Within rev-vdW-DF2, the reaction Ni(tmeda)Cl2* + Si* → Ni(tmeda)Cl* + SiCl* on Ni/Si-terminated NiSi(111) precovered with 2.6 Si per nm² (1.54 nm² cell, tmeda: tetramethylethylenediamine) (remark: further bonds break past the saddle) is found to have a stretched Ni-Cl bond length in the TS geometry (bond breaking) of 4.28 Å, a TS Cl···Si distance (bond formation) of 2.77 Å, a modulus of the imaginary harmonic frequency of the transition structure on a rigid slab of 86 cm⁻¹, a net adsorbate charge at the transition state from Bader analysis of -0.73 e and a zero-point energy correction to the forward activation energy of -0.01 eV.